BaSnF₄ in P4/nmm, tetragonal, under biaxial strain of -1.6% in the (001) plane
functional: PBE+D3(BJ)
mean atomic volume: 17.3 Å³/atom

Fe₂Pt₃Pd₃ in P4mm, tetragonal
functional: PBE
net spin moment: 1.07 μB per atom